Q: What does PBEsol+D3 give for stannite MgCu2SnSe4?
A: The theoretical maximum bandgap in the neighbourhood of the Fermi energy is 0.440 eV and the theoretical highest occupied to lowest unoccupied eigenvalue gap is 0.000 eV.

Q: What does DFT-HSE06 give for cobalt substituting for tin in Ruddlesden-Popper Ba2SnO4 (substitution level 1/5) (remark: doubtful)?
A: The theoretical maximum bandgap in the neighbourhood of the Fermi energy is 1.854 eV.

Q: What does DFT-PBEsol give for a neutral vacancy on the magnesium sublattice (site 2 of 3) in Mg3Sc2SiO8 (Cm) (cell size N_atoms = 28)?
A: The theoretical maximum bandgap in the neighbourhood of the Fermi energy is 3.758 eV and the theoretical highest occupied to lowest unoccupied eigenvalue gap is 0.000 eV.

Q: What does DFT-HSE06 give for Mo substituting for W in Zr3WN6 (Cmc21) (1 in 4)?
A: The theoretical maximum bandgap in the neighbourhood of the Fermi energy is 2.572 eV and the theoretical highest occupied to lowest unoccupied eigenvalue gap is 2.572 eV.